We ran DFT (r2SCAN) on LaCrTeO6 (P312) and found that its crystal density is 5.71 g/cm3, its energy above the convex hull of competing phases is -33 meV atom⁻¹ and its E_coh per atom is 5.32 eV/atom.
We ran DFT (r2SCAN) on Li2SrF4 (I422) and found that its crystal density is 3.39 g/cm3, its energy above the convex hull of competing phases is 127 meV atom⁻¹ and its E_coh per atom is 4.71 eV/atom.